First-principles data

Compound & Theory & Remark & Result \\
\hline
Ti$_2$AlN(0001)/B$_6$O(10-11) & r2SCAN+rVV10 & this method failed a lab check: work of separation & work of separation W$_{sep}$ 5.33 J/m² \\
Ta(110)/GeS(100) & r2SCAN+rVV10 & this method failed a lab check: work of separation & work of separation W$_{sep}$ 3.23 J/m² \\
Pm-3n Nb3Sn(100) on P63/mmc Nb4AlC3(0001) & r2SCAN+rVV10 & - & work of separation W$_{sep}$ 4.13 J/m²; smallest cross-interface atomic separation 2.44 Å; contact potential difference Φ(Nb$_3$Sn) − Φ(Nb$_4$AlC$_3$) -0.60 eV \\
ScNi$_2$(100)/In(110) & r2SCAN+rVV10 & - & work of separation W$_{sep}$ 2.69 J/m²; smallest cross-interface atomic separation 2.55 Å; contact potential difference Φ(ScNi$_2$) − Φ(In) 0.28 eV \\